Simulation summary

Q: What does MACE-MPA-0 (machine-learned potential) give for Pd3Co3GeSi2 in P-6?
A: The elastic tensor component C44 is 91.41 GPa, the Poisson's ratio (Voigt–Reuss–Hill average) is 0.325, the polycrystalline longitudinal sound velocity is 5.484 km/s, the transverse wave speed cT in a polycrystalline solid is 2.791 km/s and the θD from the mean sound velocity is 396.7 K.

Q: What does revPBE+U give for ordered Cd0.5Mg0.5Te in P3m1 (pressure: 1.5 GPa)?
A: The volume per atom is 34.9 Å³/atom.

Task: estimate the DFT-PBE result for Fe6SnAs in P-6m2 ((0001) plane strained biaxially by -3%, remaining dimensions unchanged) (remark: doubtful).
Answer: strain energy 25.75 meV/atom

Task: estimate the PET-MAD-S 1.6 (machine-learned potential) result for TeMoO6 in P4mm.
Answer: compression modulus 180 GPa

Task: estimate the revPBE result for Cu2ZnSnS4 in I-4 (remark: doubtful: the gap is so narrow that the bands may be crossed or inverted).
Answer: calculated bandgap 0.07 eV

Q: What does DFT-PBE give for BiSc2InN4 in P4/mmm?
A: The volume per atom is 13.5 Å³/atom.

Q: What does GLLB-SC give for a sheet of Ge2SeTe (+3% biaxial strain in its plane)?
A: The harmonic mean of the directional hole effective masses is 0.360 m₀.

Task: estimate the DFT (LDA) result for TiNiSi4 in Amm2 (at 2 GPa).
Answer: volume per atom 12.6 Å³/atom

Q: What does DFT (r2SCAN) give for ZnHg4S5 in I-4m2?
A: The calculated minimum direct band gap is 0.162 eV.

Q: What does MACE-MPA-0+D3(BJ) (machine-learned potential) give for In4TeSe2S in P3m1?
A: The volume per atom is 30.5 Å³/atom.

Q: What does SevenNet-0 (machine-learned potential) give for HfTa3C4 in Pm-3m (+3% biaxial strain in the (111) plane) (remark: without LO-TO splitting)?
A: The highest phonon wavenumber at q = 0 (without LO–TO splitting) is 554 cm⁻¹.

Task: estimate the GFN1-xTB (tight binding) result for LiAg3Cl2Br2 in P4mm.
Answer: electron effective mass 0.66 m₀